Calculations on monoclinic IrFe₂ (space group C2/m, #12) with BEEF-vdW (remark: doubtful: it includes the strain energy of another functional's geometry) yield a formation energy of -0.01 eV/atom.